DFT results

According to ωB97M-V//ωB97X-D3(BJ), the dissociation of gaseous IO into O and I atoms (remark: not checked against measurements) has a bond dissociation energy at 0 K of 2.16 eV.

According to CCSD(T)//ωB97X-D3(BJ), the reaction SiH2FBr(g) → SiH2Br(g) + F(g) (remark: not checked against measurements) has a bond dissociation energy at 0 K of 6.55 eV.

According to CCSD(T)//ωB97X-D3(BJ), the RuF(CO) + CO dissociation channel of the isolated RuF(CO)2 molecule (remark: not checked against measurements) has a bond dissociation energy at 0 K of 2.22 eV.

According to r2SCAN-D4//ωB97X-D3(BJ), the gas-phase dissociation MoMe3 → MoMe2 + CH3 (remark: not checked against measurements) has a bond dissociation energy at 0 K of 2.38 eV.

According to PBE0-D3(BJ)//ωB97X-D3(BJ), the reaction SnF2(NH2)(g) → SnF(NH2)(g) + F(g) (remark: not checked against measurements) has a bond dissociation energy at 0 K of 2.93 eV.

According to CCSD(T)//ωB97X-D3(BJ), the reaction Al(O)H(g) → AlO(g) + H(g) (remark: not checked against measurements) has a bond dissociation energy at 0 K of 3.16 eV.

At the CCSD(T)//ωB97X-D3(BJ) level, the reaction WHF4(g) → WF4(g) + H(g) (remark: not checked against measurements) shows a bond dissociation energy at 0 K of 2.26 eV.

According to PBE0-D3(BJ)//ωB97X-D3(BJ), the reaction OsBr2(g) → OsBr(g) + Br(g) (remark: not checked against measurements; includes a large, rough spin-orbit shift) has a bond dissociation energy at 0 K of 3.58 eV.